Computed values

a Ga vacancy near the interface of Al2O3 on As-terminated In0.5Ga0.5As(001), 2.4 Å into the In0.5Ga0.5As from interface 2, the lower As-terminated (001) face of In0.5Ga0.5As against Al2O3, at a site bonded to 4 As by TASK (remark: one site in one model; the defect moves or rebonds away from this site; not converged with the cell's size; the same calculation in HSE06 missed its lab check) => transition level above valence band of In0.5Ga0.5As (+1/-1) 0.73 eV, transition level above valence band of In0.5Ga0.5As (-1/-3) 0.80 eV